W₂Ag in Fmmm, orthorhombic was studied in PBE, where its density of states within about 0.2 eV of the Fermi level equals 0.724 states/eV per atom and its mean Fermi velocity equals 4.980 10⁵ m/s.
HfZrTi₂N₄ in Pmmm, orthorhombic (-0.8% biaxial strain in the (010) plane) was studied in SevenNet-l3i5 (machine-learned potential), where its energy relative to the unstrained cell equals 2.375 meV/atom and its mean in-plane stress, positive in tension equals -4.415 GPa.
CdZnTe2 in R3m (+2% biaxial strain in the (0001) plane) was studied in HSE06@PBE, where its calculated smallest direct gap equals 1.240 eV.
MgCdZnO₃ in P3m1, trigonal was studied in CHGNet 0.3.0 (machine-learned potential), where its volume equals 11 Å³ per atom.
Within WC, ReMoO6 in P4mm is found to have a density of states within about 0.2 eV of the Fermi level of 0.158 states/eV per atom.
Ca2Si in P63/mmc was studied in PBEsol, where its volume equals 25 Å³ per atom.
Within PBEsol+D3(BJ), Sr₃AsSb in Pm3̄m, cubic (at 1 GPa) is found to have a volume of 36 Å³ per atom.
SnS (tin(II) sulfide) in Pnma, orthorhombic (-2.4% biaxial strain in the (010) plane, other dimensions held) was studied in PBEsol, where its mean distance to the nearest neighbour equals 2.606 Å, its shortest distance from Sn to its first shell of neighbours equals 2.606 Å and its longest distance from Sn to its first shell of neighbours equals 2.675 Å.